We ran LAK on r2SCAN geometries on an In atom (bonded to 5 O; to 4 O without the defect; 3.80 Å from the defect) at an O vacancy (charge +2; the missing O was bonded to 3 In; nearest metals In at 2.2 Å, In at 2.3 Å, In at 2.6 Å, Ga at 3.3 Å and Zn at 3.7 Å) in low-density a-InGaZnO4 model with ρ = 4.75 g·cm⁻³ (remark: such values missed their lab check, which had only other elements; a learned potential made the glass; includes a lasting rearrangement of the glass) and found that its ¹¹⁵In C_Q is 157 MHz. When an In atom (bonded to 5 O; to 6 O without the defect; 2.53 Å from the defect) at an O vacancy (charge +2; the missing O was bonded to 4 In; nearest metals In at 1.7 Å, In at 2.1 Å, In at 2.3 Å, In at 2.5 Å and Zn at 3.2 Å) in amorphous In-Ga-Zn oxide (In:Ga:Zn = 5:1:6) is calculated with HSE06 on r2SCAN geometries (remark: such values missed their lab check, which had only other elements; a learned potential made the glass; includes a lasting rearrangement of the glass), the ¹¹⁵In C_Q is -102 MHz.